* sodium barium ruthenium oxide NaBa3RuO6 (R-3c, #167): r²SCAN K0 94 GPa
* cadmium beryllium telluride Cd4BeTe5 (I-4, #82): HSEsol, of the electrons alone, at long wavelengths optical anisotropy Δn 0.012, refraction index 2.690
* IrCu2Ga7 intermetallic (P4/mnc, #128): r²SCAN, from the optical spectrum conduction-electron plasma energy 3.65 eV
* Pd7Au4Cd intermetallic (P-1, #2): r²SCAN formation enthalpy -0.18 eV per atom
* strontium zirconium oxide SrZr4O9 (P4/n, #85): HSE formation enthalpy -3.44 eV per atom
* La5Pb3P (P63/mcm): r²SCAN cell volume per atom 32.9 A^3/atom
* cadmium gallium oxide CdGa10O16 (R3m, #160), (0001) facet: r²SCAN surface energy γ 0.87 J m-2
* CaAg10Zn2 intermetallic (Fmmm, #69): r²SCAN mass per unit volume 8.76 g/cc, formation energy ΔEcp relative to the most competing phases 15 meV per atom, energy of cohesion 2.69 eV per atom, DOS at the Fermi level 0.29 per eV per atom
* lithium zinc indium sulfide LiZn2InS4 (I-42m, #121): the Bethe-Salpeter equation (on r²SCAN's bands) Bethe-Salpeter binding energy Eb of the first singlet exciton 0.123 eV, f_osc (first bright exciton, optimal polarization) 0.59 per nm³, total oscillator strength of the first bright excitonic transition 0.40 per nm³, offset above S1 of the lowest singlet exciton that is not optically dark 0.000 meV, energy separation from S1 to the first bright excitonic state 0.000 meV
* silver zinc gallium telluride AgZnGaTe3 (I-42d, #122): r²SCAN+rVV10 mass per unit volume 5.89 g/cc, formation energy ΔEcp relative to the most competing phases 10 meV per atom, energy of cohesion 2.94 eV per atom
* BaBiO(BO3) (Pnma), element: O, site: O2: the Bethe-Salpeter equation for an X-ray absorption spectrum (on r²SCAN's bands) (remark: at one of O's 3 sites) BSE absorption cross-section at the first O K-edge peak 2.72 Mb
* holmium aluminum oxide HoAlO3 (Pm-3m, #221): HSE (remark: 4f levels left out) calculated bandgap 4.48 eV
* silver aluminum tin selenide AgAlSnSe4 (I-4, #82): r²SCAN+rVV10 magnetic moment 0.00 μB per atom
* Sr2AuN (Cmcm): r²SCAN calculated bandgap 0.00 eV
* nickel gallium sulfide Ni2GaS3 (Cc, #9), wavelength: 633, thickness: 10: PBEsol, from the optical spectrum conduction-electron plasma energy 3.02 eV
* FeB2 (Pnma): r²SCAN's bands fitted to HSE06's (with spin-orbit coupling) band gap used in the calculation (HSE06 with spin-orbit coupling) 1.17 eV
* LiSr4In3 intermetallic (R-3m, #166): r²SCAN+rVV10 magnetic moment 0.00 μB per atom
* Ce2Co15Ni2 (R-3m): r²SCAN largest local moment 1.87 Bohr magnetons, μ0M 1.16 T, unsigned degree of spin polarisation at EF 71 %
* niobium ruthenium boride Nb2RuB2 (P4/mnc, #128), compare: mixture: DFT-LDA volume in the local-density approximation 11.45 A^3/atom, LDA formation energy -0.657 eV per atom
* TiV4W intermetallic (F-43m, #216), (311) facet: r²SCAN surface energy γ 2.65 J m-2
* titanium tantalum carbide Ti3TaC4 (Pm-3m, #221): r²SCAN spin polarization of the current (negative for minority spin) 0.00 %, min. plasma freq. over all directions 5.22 eV, free-carrier plasma frequency along the direction where it is highest 5.22 eV, resistivity × mean free path (ρλ) 13.1 10⁻¹⁶ Ω m², best-axis ρλ product 13.1 10⁻¹⁶ Ω m², ρ0λ along the worst transport axis 13.1 10⁻¹⁶ Ω m²
* M-GdNbO4: an independent-particle absorption spectrum (r²SCAN, shifted to HSE06's gap) Vd 35.5, IPA birefringence Δn(0) in the static limit 0.103, variation of the optical absorption onset with polarisation 0.22 eV, long-wavelength refractive index (IPA) 2.12, ε∞ (IPA) 4.49, photovoltaic efficiency limit for an absorber thickness of 50 nm 0.0 %
* Cs2TeO3 (P321, #150): Meep, on r²SCAN+rVV10 with the gap of HSE06 efficiency η of a metalens zone (λ = 532 nm) 16.1 %
* (11-20)-oriented ordered YMg1.5Zn1.5 surface (R3m, #160): r²SCAN surface energy γ 1.12 J m-2